scalar-relativistic Hartree-Fock run on an isolated pair of neutral Xe and Cs atoms, lowest electronic state found, head-on collision, by centre-of-mass energy (remark: not checked against measurements) finished: closest-approach distance at 1 eV = 3.088 Å, closest-approach distance at 3 eV = 2.684 Å, closest-approach distance at 10 eV = 2.242 Å, closest-approach distance at 30 eV = 1.839 Å, closest-approach distance at 100 eV = 1.401 Å, closest-approach distance at 300 eV = 1.058 Å
scalar-relativistic r2SCAN run on isolated system of one neutral cadmium atom and one neutral tungsten atom, b = 0 trajectory on the lowest electronic state found, as a function of relative translational energy (remark: not checked against measurements; lacks spin-orbit coupling, which matters here) finished: closest-approach distance at 1 eV = 2.239 Å, closest-approach distance at 3 eV = 2.065 Å, closest-approach distance at 10 eV = 1.803 Å, closest-approach distance at 30 eV = 1.523 Å, closest-approach distance at 100 eV = 1.221 Å